Computed values

methylated a-SiO2 slab modeling SiOCH, bearing 2.8 Si-CH3 groups and 1.4 OH groups per nm², reaction O-H* + SiH3(NSi2H6) → O-SiH3* + disilazane, 1.45 nm² periodic slab model by rev-vdW-DF2//r2SCAN+rVV10 (remark: r2SCAN+rVV10 missed its lab check on barriers; one patch of a glass that a learned potential made; the slab may have a lower form) -> barrier height measured from the adsorbed state 0.92 eV, ΔETS (vs. separated reactants) 0.38 eV
Si(100)-(2×1):Cl with one Cl on each dimer atom, etch step (*Si)SiCl3 + HCl(g) → *SiH + SiCl4(g) (HCl breaking the last Si-Si back bond; once the site has reacted with 2 HCl), in-plane supercell area: 1.18 nm2 by r2SCAN+rVV10 (remark: this method missed its lab check on barriers; a higher saddle may lie on the way; a lower path may exist; includes the strain of a crowded layer; other bonds change too) -> barrier height measured from the adsorbed state 1.73 eV, apparent activation barrier relative to the separated reactants 1.56 eV, reverse barrier from the adsorbed products 3.51 eV, Ea,overall (largest rise from any state to a later one, incl. desorption) 1.73 eV